Computed values

| Crystal | Space group | System | Method | Remark | Result |
|---|---|---|---|---|---|
| the reaction Hf(HBr)(NH2)Br2* → Hf(NH2)Br2* + HBr* on Hf/N-terminated HfN(100) | - | - | RPBE//rev-vdW-DF2 | a structure isn't fully relaxed; a bond is so stretched that an adsorbate may be little more than its pieces; freeing the products takes more than this barrier; the barrier may be far too high, as the path may not begin at the reactant's lowest pose; only an estimate, as no saddle converged; a reactant or product has no intact minimum | reaction barrier measured from the adsorbed reactant 0.26 eV |
| gaseous Mn(OH)(Me-amd)⁻ | - | quintet, anion of: (N,N'-dimethylacetamidinato)(hydroxo)manganese | ωB97X-D3(BJ) | - | Hirshfeld charge on Mn -0.05 e; hydroxo ligand Hirshfeld charge q(OH) -0.42 e; stockholder charge on the N,N'-dimethylacetamidinato ligand -0.52 e; Hirshfeld spin density on Mn 3.99; integrated spin density on the OH ligand (Hirshfeld partitioning) 0.03; Hirshfeld spin population on the N,N'-dimethylacetamidinato ligand -0.01 |
| a C vacancy near the interface of nitrided SiO2 on the polar faces of 4H-SiC | - | 5.8 Å into the 4H-SiC from interface 2, the C face, (000-1), of 4H-SiC against nitrided SiO2, at a site bonded to 4 Si, Fermi level at the VBM of 4H-SiC, against graphite | r²SCAN | one site in one model; not checked against measurements | defect formation energy in charge state +2 2.39 eV; defect formation energy in charge state +1 3.52 eV; defect formation energy in charge state 0 4.90 eV; defect formation energy in charge state -1 7.21 eV; defect formation energy in charge state -2 9.57 eV |
| reaction TaCp(CO)4* → TaCp(CO)3* + CO* on N-terminated ε-TaN(10-11) | - | - | harmonic transition-state theory on optB88-vdW//rev-vdW-DF2 | the same calculation in rev-vdW-DF2 missed its lab check on barriers | decadic logarithm of the forward rate coefficient in s⁻¹ at 200 °C 8.8; decadic logarithm of the forward rate coefficient in s⁻¹ at 300 °C 9.8; decadic logarithm of the forward rate coefficient in s⁻¹ at 400 °C 10.4; lg(k$_{rev}$/s⁻¹) at 300 °C, site-normalised, unit coverages -7.1; base-10 logarithm of the reactive sticking coefficient at 300 °C 0.0 |
| gaseous ScEt2(NH2) | - | name: amidodiethylscandium | B2GP-PLYP-D3(BJ)//ωB97X-D3(BJ) | not checked against measurements | vertical ionisation energy (VIE) 7.88 eV; adiabatic ionization energy 7.20 eV; EA (adiabatic, to the rearranged anion) 0.29 eV; anion VDE (rearranged anion structure) 0.63 eV |
| LaCl3(10-10) | - | reaction La(OH)* + Cl* + H2O(g) → La(OH)2* + HCl(g) at a top La atom (originally bonded to 8 Cl), 1.96 nm² cell | rev-vdW-DF2//r²SCAN+rVV10 | not checked against measurements | reaction energy of the ligand's uptake 0.26 eV |
| amorphous indium gallium zinc oxide with an atomic ratio of In:Ga:Zn = 3:1:1 | - | 14 Zn atoms, pristine, quenched model 7 | r²SCAN | not checked against measurements; a learned potential made the glass | mean initial-state 1s binding energy of the 11 Zn atoms bound to 4 O minus that of all Zn atoms 0.00 eV; mean initial-state 1s binding energy of the 3 Zn atoms bound to 5 O minus that of all Zn atoms -0.02 eV |
| Zn$_4$SeS$_3$ | P$\bar{4}$3m | interstitial P atom, ordered phase of the alloy | r²SCAN with HSE06 band edges | a lower state may be missing; the host's gap may be too narrow | (+1/0) thermodynamic transition level above the valence band edge 0.96 eV; (+1/0) thermodynamic transition level below the conduction band edge 2.07 eV; (0/-1) thermodynamic transition level above the valence band edge 2.13 eV; (0/-1) thermodynamic transition level below the conduction band edge 0.90 eV |